Computed values

Crystal, Symmetry, System, Functional, Theoretical bandgap [eV]
TiTaNb2Co8, R3m, "+3% biaxial strain in the (0001) plane, other dimensions held", DFT (PBEsol), 0.00
orthorhombic Au3Zn3As2, Pmm2, -, DFT (PBEsol), 0.00
tetragonal ZnSnO2, P4mm, -, HSE06@PBE, 2.19
monoclinic HfZrI4Cl4, P2, -, PBE0, 3.56